According to r2SCAN+rVV10, Zn4MnTe5 (I-4) has a vibrational Helmholtz energy A_vib at 50 K of 23 meV atom⁻¹, a vibrational Helmholtz energy A_vib at 100 K of 16 meV atom⁻¹, a vibrational Helmholtz energy A_vib at 200 K of -9 meV atom⁻¹, a vibrational Helmholtz energy A_vib at 298 K of -47 meV atom⁻¹, a vibrational Helmholtz energy A_vib at 600 K of -205 meV atom⁻¹ and a vibrational Helmholtz energy A_vib at 1000 K of -474 meV atom⁻¹. According to r2SCAN+rVV10, Bi6 Mn1 Se10 (R-3m, No. 166) has a vibrational Helmholtz energy A_vib at 50 K of 18 meV atom⁻¹, a vibrational Helmholtz energy A_vib at 100 K of 11 meV atom⁻¹, a vibrational Helmholtz energy A_vib at 200 K of -18 meV atom⁻¹, a vibrational Helmholtz energy A_vib at 298 K of -59 meV atom⁻¹, a vibrational Helmholtz energy A_vib at 600 K of -230 meV atom⁻¹ and a vibrational Helmholtz energy A_vib at 1000 K of -515 meV atom⁻¹. At the r²SCAN level, La2 Mo1 O6 (I4_1/acd, No. 142) shows a vibrational Helmholtz energy A_vib at 50 K of 62 meV atom⁻¹, a vibrational Helmholtz energy A_vib at 100 K of 59 meV atom⁻¹, a vibrational Helmholtz energy A_vib at 200 K of 48 meV atom⁻¹, a vibrational Helmholtz energy A_vib at 298 K of 28 meV atom⁻¹, a vibrational Helmholtz energy A_vib at 600 K of -69 meV atom⁻¹ and a vibrational Helmholtz energy A_vib at 1000 K of -254 meV atom⁻¹. At the r²SCAN level, Ge5 N2 Sr6 (Pmmn, No. 59) shows a vibrational Helmholtz energy A_vib at 50 K of 31 meV atom⁻¹, a vibrational Helmholtz energy A_vib at 100 K of 26 meV atom⁻¹, a vibrational Helmholtz energy A_vib at 200 K of 5 meV atom⁻¹, a vibrational Helmholtz energy A_vib at 298 K of -27 meV atom⁻¹, a vibrational Helmholtz energy A_vib at 600 K of -167 meV atom⁻¹ and a vibrational Helmholtz energy A_vib at 1000 K of -412 meV atom⁻¹. According to r2SCAN+rVV10, C8H6Br2Cl2CuN4 (P2_1/c, No. 14) has a vibrational Helmholtz energy A_vib at 50 K of 165 meV atom⁻¹, a vibrational Helmholtz energy A_vib at 100 K of 163 meV atom⁻¹, a vibrational Helmholtz energy A_vib at 200 K of 153 meV atom⁻¹, a vibrational Helmholtz energy A_vib at 298 K of 139 meV atom⁻¹, a vibrational Helmholtz energy A_vib at 600 K of 72 meV atom⁻¹ and a vibrational Helmholtz energy A_vib at 1000 K of -59 meV atom⁻¹. At the r2SCAN+rVV10 level, P6 Sn2 Sr5 (Pbam, No. 55) shows a vibrational Helmholtz energy A_vib at 50 K of 31 meV atom⁻¹, a vibrational Helmholtz energy A_vib at 100 K of 27 meV atom⁻¹, a vibrational Helmholtz energy A_vib at 200 K of 8 meV atom⁻¹, a vibrational Helmholtz energy A_vib at 298 K of -23 meV atom⁻¹, a vibrational Helmholtz energy A_vib at 600 K of -158 meV atom⁻¹ and a vibrational Helmholtz energy A_vib at 1000 K of -396 meV atom⁻¹. At the r2SCAN+rVV10 level, Ba1 Cl4 Zn1 (Pnna, No. 52) shows a vibrational Helmholtz energy A_vib at 50 K of 26 meV atom⁻¹, a vibrational Helmholtz energy A_vib at 100 K of 20 meV atom⁻¹, a vibrational Helmholtz energy A_vib at 200 K of -5 meV atom⁻¹, a vibrational Helmholtz energy A_vib at 298 K of -41 meV atom⁻¹, a vibrational Helmholtz energy A_vib at 600 K of -193 meV atom⁻¹ and a vibrational Helmholtz energy A_vib at 1000 K of -456 meV atom⁻¹. According to r2SCAN+rVV10, Bi4SnS7 (P-3m1) has a vibrational Helmholtz energy A_vib at 50 K of 25 meV atom⁻¹, a vibrational Helmholtz energy A_vib at 100 K of 20 meV atom⁻¹, a vibrational Helmholtz energy A_vib at 200 K of -5 meV atom⁻¹, a vibrational Helmholtz energy A_vib at 298 K of -40 meV atom⁻¹, a vibrational Helmholtz energy A_vib at 600 K of -192 meV atom⁻¹ and a vibrational Helmholtz energy A_vib at 1000 K of -453 meV atom⁻¹. At the r²SCAN level, C2 Cl1 Cs1 N2 Ni1 (I4/mmm, No. 139) shows a vibrational Helmholtz energy A_vib at 50 K of 79 meV atom⁻¹, a vibrational Helmholtz energy A_vib at 100 K of 74 meV atom⁻¹, a vibrational Helmholtz energy A_vib at 200 K of 57 meV atom⁻¹, a vibrational Helmholtz energy A_vib at 298 K of 32 meV atom⁻¹, a vibrational Helmholtz energy A_vib at 600 K of -82 meV atom⁻¹ and a vibrational Helmholtz energy A_vib at 1000 K of -286 meV atom⁻¹. At the r2SCAN+rVV10 level, Mg4 Se3 Te1 (R3m, No. 160) shows a vibrational Helmholtz energy A_vib at 50 K of 33 meV atom⁻¹, a vibrational Helmholtz energy A_vib at 100 K of 29 meV atom⁻¹, a vibrational Helmholtz energy A_vib at 200 K of 9 meV atom⁻¹, a vibrational Helmholtz energy A_vib at 298 K of -21 meV atom⁻¹, a vibrational Helmholtz energy A_vib at 600 K of -155 meV atom⁻¹ and a vibrational Helmholtz energy A_vib at 1000 K of -391 meV atom⁻¹. According to r²SCAN, Ag2 In1 S4 Sc1 (I-4, No. 82) has a vibrational Helmholtz energy A_vib at 50 K of 32 meV atom⁻¹, a vibrational Helmholtz energy A_vib at 100 K of 26 meV atom⁻¹, a vibrational Helmholtz energy A_vib at 200 K of 2 meV atom⁻¹, a vibrational Helmholtz energy A_vib at 298 K of -31 meV atom⁻¹, a vibrational Helmholtz energy A_vib at 600 K of -177 meV atom⁻¹ and a vibrational Helmholtz energy A_vib at 1000 K of -428 meV atom⁻¹. According to r2SCAN+U, A-site-ordered perovskite GdCu3Fe4O12 has a vibrational Helmholtz energy A_vib at 50 K of 67 meV atom⁻¹, a vibrational Helmholtz energy A_vib at 100 K of 66 meV atom⁻¹, a vibrational Helmholtz energy A_vib at 200 K of 58 meV atom⁻¹, a vibrational Helmholtz energy A_vib at 298 K of 43 meV atom⁻¹, a vibrational Helmholtz energy A_vib at 600 K of -38 meV atom⁻¹ and a vibrational Helmholtz energy A_vib at 1000 K of -202 meV atom⁻¹. According to r²SCAN, Ge2 O7 Sr3 (I4/mmm, No. 139) has a vibrational Helmholtz energy A_vib at 50 K of 60 meV atom⁻¹, a vibrational Helmholtz energy A_vib at 100 K of 58 meV atom⁻¹, a vibrational Helmholtz energy A_vib at 200 K of 49 meV atom⁻¹, a vibrational Helmholtz energy A_vib at 298 K of 32 meV atom⁻¹, a vibrational Helmholtz energy A_vib at 600 K of -59 meV atom⁻¹ and a vibrational Helmholtz energy A_vib at 1000 K of -235 meV atom⁻¹. According to r²SCAN, Ba1 Sn1 Sr1 (Pnma, No. 62) has a vibrational Helmholtz energy A_vib at 50 K of 13 meV atom⁻¹, a vibrational Helmholtz energy A_vib at 100 K of 4 meV atom⁻¹, a vibrational Helmholtz energy A_vib at 200 K of -31 meV atom⁻¹, a vibrational Helmholtz energy A_vib at 298 K of -77 meV atom⁻¹, a vibrational Helmholtz energy A_vib at 600 K of -265 meV atom⁻¹ and a vibrational Helmholtz energy A_vib at 1000 K of -574 meV atom⁻¹. At the r2SCAN+U level, Cr1 Nb1 O4 (I4_1md, No. 109) shows a vibrational Helmholtz energy A_vib at 50 K of 73 meV atom⁻¹, a vibrational Helmholtz energy A_vib at 100 K of 72 meV atom⁻¹, a vibrational Helmholtz energy A_vib at 200 K of 65 meV atom⁻¹, a vibrational Helmholtz energy A_vib at 298 K of 52 meV atom⁻¹, a vibrational Helmholtz energy A_vib at 600 K of -24 meV atom⁻¹ and a vibrational Helmholtz energy A_vib at 1000 K of -179 meV atom⁻¹. According to r²SCAN, La2 Mg1 O6 Rh1 (P2_1/c, No. 14) has a vibrational Helmholtz energy A_vib at 50 K of 59 meV atom⁻¹, a vibrational Helmholtz energy A_vib at 100 K of 58 meV atom⁻¹, a vibrational Helmholtz energy A_vib at 200 K of 48 meV atom⁻¹, a vibrational Helmholtz energy A_vib at 298 K of 30 meV atom⁻¹, a vibrational Helmholtz energy A_vib at 600 K of -63 meV atom⁻¹ and a vibrational Helmholtz energy A_vib at 1000 K of -242 meV atom⁻¹. According to r²SCAN, Cr1 F1 La1 O4 (C2/m, No. 12) has a vibrational Helmholtz energy A_vib at 50 K of 66 meV atom⁻¹, a vibrational Helmholtz energy A_vib at 100 K of 63 meV atom⁻¹, a vibrational Helmholtz energy A_vib at 200 K of 50 meV atom⁻¹, a vibrational Helmholtz energy A_vib at 298 K of 28 meV atom⁻¹, a vibrational Helmholtz energy A_vib at 600 K of -73 meV atom⁻¹ and a vibrational Helmholtz energy A_vib at 1000 K of -263 meV atom⁻¹. According to r²SCAN, Mg2 O7 S2 (P-1, No. 2) has a vibrational Helmholtz energy A_vib at 50 K of 89 meV atom⁻¹, a vibrational Helmholtz energy A_vib at 100 K of 88 meV atom⁻¹, a vibrational Helmholtz energy A_vib at 200 K of 80 meV atom⁻¹, a vibrational Helmholtz energy A_vib at 298 K of 65 meV atom⁻¹, a vibrational Helmholtz energy A_vib at 600 K of -11 meV atom⁻¹ and a vibrational Helmholtz energy A_vib at 1000 K of -164 meV atom⁻¹. According to r2SCAN+U, Ba3 Fe2 O9 W1 (P-3m1, No. 164) has a vibrational Helmholtz energy A_vib at 50 K of 56 meV atom⁻¹, a vibrational Helmholtz energy A_vib at 100 K of 54 meV atom⁻¹, a vibrational Helmholtz energy A_vib at 200 K of 43 meV atom⁻¹, a vibrational Helmholtz energy A_vib at 298 K of 24 meV atom⁻¹, a vibrational Helmholtz energy A_vib at 600 K of -75 meV atom⁻¹ and a vibrational Helmholtz energy A_vib at 1000 K of -261 meV atom⁻¹. According to r²SCAN, zircon-type YVO4 has a vibrational Helmholtz energy A_vib at 50 K of 72 meV atom⁻¹, a vibrational Helmholtz energy A_vib at 100 K of 71 meV atom⁻¹, a vibrational Helmholtz energy A_vib at 200 K of 62 meV atom⁻¹, a vibrational Helmholtz energy A_vib at 298 K of 46 meV atom⁻¹, a vibrational Helmholtz energy A_vib at 600 K of -38 meV atom⁻¹ and a vibrational Helmholtz energy A_vib at 1000 K of -205 meV atom⁻¹. At the r²SCAN level, ZrPdSn (F-43m) shows a vibrational Helmholtz energy A_vib at 50 K of 28 meV atom⁻¹, a vibrational Helmholtz energy A_vib at 100 K of 24 meV atom⁻¹, a vibrational Helmholtz energy A_vib at 200 K of 5 meV atom⁻¹, a vibrational Helmholtz energy A_vib at 298 K of -26 meV atom⁻¹, a vibrational Helmholtz energy A_vib at 600 K of -163 meV atom⁻¹ and a vibrational Helmholtz energy A_vib at 1000 K of -405 meV atom⁻¹. According to r2SCAN+rVV10, Ge2 S3 Sb1 (P2_1/m, No. 11) has a vibrational Helmholtz energy A_vib at 50 K of 32 meV atom⁻¹, a vibrational Helmholtz energy A_vib at 100 K of 27 meV atom⁻¹, a vibrational Helmholtz energy A_vib at 200 K of 6 meV atom⁻¹, a vibrational Helmholtz energy A_vib at 298 K of -25 meV atom⁻¹, a vibrational Helmholtz energy A_vib at 600 K of -164 meV atom⁻¹ and a vibrational Helmholtz energy A_vib at 1000 K of -407 meV atom⁻¹. At the r2SCAN+rVV10 level, Cl6 Cs2 Pb1 (Fm-3m, No. 225) shows a vibrational Helmholtz energy A_vib at 50 K of 22 meV atom⁻¹, a vibrational Helmholtz energy A_vib at 100 K of 14 meV atom⁻¹, a vibrational Helmholtz energy A_vib at 200 K of -14 meV atom⁻¹, a vibrational Helmholtz energy A_vib at 298 K of -53 meV atom⁻¹, a vibrational Helmholtz energy A_vib at 600 K of -219 meV atom⁻¹ and a vibrational Helmholtz energy A_vib at 1000 K of -497 meV atom⁻¹. According to r²SCAN, B4 Ba5 O14 Te1 (P4/mnc, No. 128) has a vibrational Helmholtz energy A_vib at 50 K of 82 meV atom⁻¹, a vibrational Helmholtz energy A_vib at 100 K of 79 meV atom⁻¹, a vibrational Helmholtz energy A_vib at 200 K of 67 meV atom⁻¹, a vibrational Helmholtz energy A_vib at 298 K of 48 meV atom⁻¹, a vibrational Helmholtz energy A_vib at 600 K of -43 meV atom⁻¹ and a vibrational Helmholtz energy A_vib at 1000 K of -216 meV atom⁻¹.